Simulation summary

clean (001) surface of silicon with 2×1 periodicity, reaction SbH3(g) → SbH2* + H* (dissociative adsorption) at the two atoms of one dimer (bare Ge and bare Ge), 2.36 nm² surface cell; r2SCAN+rVV10; TS distance between the Sb and Ge atoms that become bonded: 2.66 Å; TS distance between the H and Ge atoms that become bonded: 2.10 Å; transition-state interatomic distance of the Sb–H bond broken in the reaction: 1.85 Å; lower bound on the imaginary frequency of the transition state: 769 cm-1